Calculated properties

Formula	Symmetry	System	Theory	Remark	Result
MoS2 (molybdenum disulfide)	-	S PKA, 2H, 3-fold Mo-coordinated PKA, 150 atoms, T = 0 K, r2SCAN+rVV10 lattice constants, PKA direction [-1 0.24 0.76 0.03] at 38° to a bond, impact parameter 0.9 Å on the S atom 3.0 Å ahead, one run, E_PKA = 18.8 eV	RPBE on r2SCAN geometries	not checked against measurements	stored energy E_stored of the displacement damage after structural relaxation 5.84 eV
Si2N2O	-	recoiling Si atom, sinoite structure, axes c < b < a, bonded to 3 N and 1 O, 200-atom cell at 0 K, kicked about 3° off the line of one of its bonds, towards that neighbour, 3° from pointing at a bonded neighbour, 97° from the c axis, on a line that passes 0.1 Å from the O atom 1.6 Å ahead, one trajectory after a recoil of 32.6 eV	r2SCAN meta-GGA	not checked against measurements	stored energy E_stored of the displacement damage after structural relaxation 7.38 eV
HfO2 (hafnium oxide)	-	Hf PKA, P2₁/c baddeleyite, a < b < c, β = 99°, CN = 7 (O), 192-atom box at 0 K, primary knock-on aimed ~3° off [-100], 46° from any bond direction, straight-line track 0.9 Å from the O atom lying 3.4 Å ahead, E_PKA = 46.9 eV, single trajectory	PBEsol on r2SCAN geometries	not checked against measurements	stored energy E_stored of the displacement damage after structural relaxation 11.32 eV
Sb2Te3 (antimony telluride)	-	Te PKA, tetradymite structure, PKA bonded to 3 Sb, 140-atom supercell at 0 K, r2SCAN+rVV10 lattice, recoil along [0.93 -1 0.07 0.06], 19° from the nearest bond direction, impact parameter 1.0 Å with the Sb atom 2.8 Å ahead	r2SCAN molecular dynamics	not checked against measurements	stored energy E_stored of the relaxed displacement damage from a primary knock-on atom of 18.8 eV 3.43 eV; stored energy E_stored of the relaxed displacement damage from a primary knock-on atom of 20.6 eV 4.48 eV
WSe2	-	recoiling W atom, 2H polytype, bonded to 6 Se, 150-atom cell at 0 K, at r2SCAN+rVV10's lattice, kicked about 3° off the line of one of its bonds, away from that neighbour, 42° from pointing at a bonded neighbour, 47° from the c axis, on a line that passes 1.4 Å from the Se atom 3.9 Å ahead, one trajectory after a recoil of 24.8 eV	PBEsol on r2SCAN geometries	not checked against measurements; run without spin, though a magnetic state lies lower	stored energy E_stored of the displacement damage after structural relaxation 9.46 eV
AlF3	-	recoiling F atom, α-AlF3 structure, bonded to 2 Al, 176-atom cell at 0 K, kicked about 3° off [0001], 54° from pointing at a bonded neighbour, on a line that passes 0.8 Å from the F atom 4.1 Å ahead, one trajectory after a recoil of 15.7 eV	PBEsol on r2SCAN geometries	not checked against measurements	stored energy E_stored of the displacement damage after structural relaxation 5.27 eV
GaN	P63mc	recoiling N atom, wurtzite structure, bonded to 4 Ga, 192-atom cell at 0 K, kicked about 3° off [10-10], 59° from pointing at a bonded neighbour, on a line that passes 0.5 Å from the Ga atom 3.7 Å ahead, one trajectory after a recoil of 20.6 eV	PBEsol on r2SCAN geometries	not checked against measurements	stored energy E_stored of the displacement damage after structural relaxation 7.40 eV
cubic SiC (silicon carbide)	F-43m	C PKA, struck atom bonded to 4 Si, 35.7 eV transferred, single event, 184 atoms per cell, 0 K, initial momentum along [-0.2 -1 -0.57], 29° off the direction to a bonded atom, Si lying 1.6 Å downrange at a lateral offset of 0.9 Å	r2SCAN meta-GGA	not checked against measurements	stored energy E_stored of the displacement damage after structural relaxation 6.42 eV
InGaAs2	-	In PKA, CuAu-ordered zinc blende, PKA bonded to 4 As, 144-atom supercell, 0 K, recoil along [-0.52 -0.3 1], 24° from the nearest bond direction, impact parameter 1.1 Å to the As atom 2.4 Å ahead, single trajectory at E_PKA = 17.2 eV	HSE06 on r2SCAN geometries	not checked against measurements	stored energy E_stored of the displacement damage after structural relaxation 5.27 eV
InGaZnO4 (IGZO)	-	O PKA, Ga/Zn-ordered layered cell with b shortest and c longest, coordinated by 1 Ga and 3 In, 182-atom cell, 0 K, kick direction [-0.05 1 0.05], 39° off the closest bond direction, missing the O atom 3.3 Å downrange by 0.5 Å, one MD trajectory at 15.7 eV recoil energy	PBEsol on r2SCAN geometries	not checked against measurements; may depend on the k-points and the cell's size	stored energy E_stored of the displacement damage after structural relaxation 4.87 eV